## model 2 of the a-SiO₂/a-InGaZnO₄ interface with a nearby O vacancy and added N, 3.2 Å into the amorphous InGaZnO4 from interface 1
TASK results
remark: one site in one model; shallow levels aren't counted
energetically favored charge state with the Fermi level at the top of the valence band of amorphous InGaZnO₄: 1 e
equilibrium defect charge in the n-type limit, EF = EC of amorphous InGaZnO₄: -1 e

## the reaction CCHCHC* + O* → CCHCC* + OH* on W(110)
optB88-vdW//rev-vdW-DF2 results
remark: the same calculation in rev-vdW-DF2 missed its lab check
reaction barrier referenced to the separately adsorbed reactants: 2.43 eV

## MoO* on the Si-terminated hexagonal MoSi₂(10-11) surface
rev-vdW-DF2 results
nearest-neighbor distance from adsorbate Mo to surface Mo: 2.36 angstrom
nearest surface Si distance from adsorbate Mo: 2.42 angstrom
nearest surface Si distance from adsorbate O: 1.70 angstrom
nearest surface Mo distance from adsorbate O: 2.21 angstrom
internal Mo-O bond length of the adsorbate: 2.06 angstrom

## amorphous Ga2O3, O atom (bonded to 2 Ga; to 3 Ga without the defect; 2.11 Å from the defect) at an O vacancy (charge +2; the missing O was bonded to 3 Ga; nearest metals Ga at 1.9 Å, Ga at 2.0 Å, Ga at 2.1 Å, Ga at 2.7 Å and Ga at 2.9 Å)
LAK on r2SCAN geometries results
remark: such values missed their lab check; a learned potential made the glass
¹⁷O C_Q: 4.66 MHz

## 4H-SiC (space group P6₃mc, no. 186), Si-site Pt, in its lowest form at each charge
HSE06 results
remark: not checked against measurements
change in charged-state formation energy at EF = VBM, q = +1, hydrostatic ΔV/V = -1.5%: 133 meV
change in charged-state formation energy at EF = VBM, q = +1, hydrostatic ΔV/V = +1.5%: -128 meV
ΔE_form (-2% biaxial strain, (001) plane, q = +1, EF at VBM): 255 meV
ΔE_form (+2% biaxial strain, (001) plane, q = +1, EF at VBM): -88 meV
E_form(ε = -1%) − E_form(ε = 0), uniaxial σ ∥ [100], q = +1, EF = EV, lowest-energy orientation: 98 meV
E_form(ε = +1%) − E_form(ε = 0), uniaxial σ ∥ [100], q = +1, EF = EV, lowest-energy orientation: -2 meV

## 5-layer MoS₂ with AbA CaC AcA CbC BcB stacking, sites lettered from the bottom, anions in capitals
r2SCAN+rVV10 results
van der Waals gap between the facing atomic planes of layers 1 and 2 from the bottom: 3.099 angstrom
van der Waals gap between the facing atomic planes of layers 2 and 3 from the bottom: 3.111 angstrom
van der Waals gap between the facing atomic planes of layers 3 and 4 from the bottom: 3.090 angstrom
van der Waals gap between the facing atomic planes of layers 4 and 5 from the bottom: 3.118 angstrom

## reaction Al(C2H5)* → Al* + C2H5* on Al-terminated Al3Ti(110)
r2SCAN+rVV10//rev-vdW-DF2 results
remark: the same calculation in rev-vdW-DF2 missed its lab check
transition-state energy relative to the adsorbed reactant: 1.08 eV

## aqueous cleavage of the Si-O bond of Si(OSiH3)(OH)2-OSiH3 (a cluster model of SiO2) by water (helped by NH4⁺), 3 further explicit waters, etchant at 1 mol/L, associative path
ωB97M-V/SMD//B3LYP-D4 results
remark: this method missed its lab check
gas-phase electronic component of the free-energy barrier at 25 °C: 33.0 kJ mol⁻¹
continuum solvation contribution to the Gibbs energy of activation at 25 °C: -16.3 kJ mol⁻¹
ΔZPE term of the free-energy barrier ΔG‡ at 25 °C: 10.1 kJ mol⁻¹
thermal enthalpy term in the activation free energy at 25 °C: -8.0 kJ mol⁻¹
ΔG‡ − ΔH‡ at 25 °C (entropic term, −TΔS‡): 73.9 kJ mol⁻¹

## short-circuited TaN(111)/Pca2_1-ZrO₂(001)/TaN(111) heterostructure with each electrode terminated by its Ta plane, 8 cation planes thick, rock-salt TaN strained to fit the film, abrupt single-domain model, polarization counted from cubic fluorite, planes counted from the interface that the polarization points away from
r2SCAN+rVV10 results
remark: not checked against measurements; an electrode reconstructed
electronic density of states D(EF) in cation layer 1: 0.17 per eV per cation
electronic density of states D(EF) in cation layer 2: 0.0086 per eV per cation
electronic density of states D(EF) in cation layer 3: 0.00084 per eV per cation
electronic density of states D(EF) in cation layer 4: 0.00010 per eV per cation
electronic density of states D(EF) in cation layer 5: 5.6e-05 per eV per cation
electronic density of states D(EF) in cation layer 6: 0.00075 per eV per cation

## a shorted capacitor of tetragonal (P4mm) KNbO3 (001) between Pt(001) electrodes, 17 cation planes thick, ending in KO, fcc Pt strained to fit the film, abrupt single-domain model
LDA on r2SCAN+rVV10 geometries results
remark: the same calculation in HSE06 missed its lab check; a band edge may be pinned at the Fermi level
electron Schottky barrier height with polarization pointing away from the interface: 0.97 eV
electron injection barrier at the electrode to which the polarization points: 0.21 eV
Φp (P pointing away from the interface): 0.55 eV
Φp (P pointing toward the interface): 1.31 eV

## model native oxide of Mo: a-MoO₃, 4.1 OH nm⁻², reaction [C2H3O2]* + HfCl4 → Cl* + [C2H3O2]HfCl3* at a full inhibitor layer of acetic acid (bound by AcOH + OH* → C2H3O2* + H2O; 4.1 per nm²), less one molecule per cell,, 1.46 nm² cell, gas at 10 Pa
transition-state theory on rev-vdW-DF2//r2SCAN+rVV10 results
remark: not checked against measurements; a structure isn't fully relaxed; one patch of a glass that a learned potential made; other bonds change too; the product can fall back, so it assumes a further step that takes 1 s; the reference layer relaxed to a lower form; with estimated vibrations
log10 of net reaction events per site per second at 150 °C, disregarding competing reactions: -0.5
log10 of net reaction events per site per second at 250 °C, disregarding competing reactions: -3.1
log10 of net reaction events per site per second at 350 °C, disregarding competing reactions: -4.8

## the aqueous oxidation of the Ge-Si bond of Ge(SiH3)(OH)2-SiH3 (a cluster model of SiGe) by H2O2 with HF, 3 further explicit waters, etchant at 1 mol/L, its parts already together, multistep oxidation
ωB97M-V/SMD//B3LYP-D4 results
remark: this method missed its lab check; ωB97M-V's barriers for Ge and SiGe are far above those from measured etch rates
activation free energy at 25 °C (largest rise from the reactants or any earlier minimum): 60.5 kJ mol⁻¹
log10 of the pseudo-first-order Eyring rate constant per bond in s⁻¹ at 25 °C and 1 mol/L preassociated etchant: 2.2

## O penetration TS at NiSi(111) (Ni/Si-terminated), axes b < a < c, the most weakly bound atom of an adsorbed layer of 10.4 O atoms/nm² (8 per cell), with the others left on the surface, between its most stable site on the surface and that up to 2.15 Å deep
rev-vdW-DF2 results
remark: the layer reconstructs the surface, and other reconstructions may be lower; the saddle leads to a state with another adatom moved
magnitude of the largest host-atom displacement from all O in the simulation cell: 1.89 angstrom
total strain energy of the substrate in the simulation cell, arising from all its O atoms: 6.15 eV

## Pd(100) with one Pd atom 1.9 Å below the surface replaced by Cu
r2SCAN+rVV10 on rescaled rev-vdW-DF2 geometries results
remark: the same calculation in rev-vdW-DF2 missed its lab check on pure metals
E_f(Cu_Pd) with respect to solid Cu and Pd: -0.30 eV
energy of segregation from the corresponding site 3.9 Å deep to this site (negative if favorable): -0.03 eV

## monoclinic ZrO₂(-111), hydroxylated (4.5 bridging OH per nm²), reaction O-H* + MoCl5 → O-MoCl4* + HCl at a full inhibitor layer of acetylacetone (enol) (bound by Hacac + OH* → C5H7O2* + H2O; 3.0 per nm²), less one molecule per cell,, 1.33 nm² cell, gas at 10 Pa
transition-state theory on HSE06-D3(BJ)//r2SCAN+rVV10 results
remark: not checked against measurements; from a constrained structure, not a true saddle; the reference layer relaxed to a lower form; the top may be a constrained point on the way into the layer; with estimated vibrations
Arrhenius activation energy of the reaction from the adsorbed state at 400 °C: 0.29 eV
log10[k(400 °C)/s⁻¹] for the adsorbed precursor state reacting: 9.1
log10(k_−1/s⁻¹) for the reverse step at 400 °C: 3.5
log10 of the probability of reaction per gas-surface collision at 400 °C: -2.2

## the gas-phase reaction VCl3(OH) → VCl3 + OH
PBE0-D3(BJ) results
V-L bond length in the reactant (L = leaving ligand, bound through O): 1.732 angstrom
total bond order to the leaving ligand (Wiberg-Mayer analysis): 1.12
inverse compliance constant of the breaking bond: 448 N/m
net charge on the dissociating ligand in the undissociated reactant from Bader analysis: -0.45 e
De to unrelaxed fragments: 382 kJ mol⁻¹